Simulation summary

1. Mo3Co3Al2 [R32, No. 155], (10-10)-oriented surface, 8.0 Å thick layer: optB88-vdW density of states within about 0.2 eV of the Fermi energy 1.091 states/eV per atom
2. NiSi2P3 [Imm2], (100) surface, 3.5 Å film: PBEsol (remark: doubtful) density of states within about 0.2 eV of the Fermi energy 0.459 states/eV per atom
3. ScTi2N3 [Immm, No. 71]: r2SCAN density of states within about 0.2 eV of the Fermi energy 0.349 states/eV per atom
4. La2NiAgZn [P21/m, No. 11], (001)-oriented surface, 13.8 Å thick layer: r2SCAN density of states within about 0.2 eV of the Fermi energy 0.744 states/eV per atom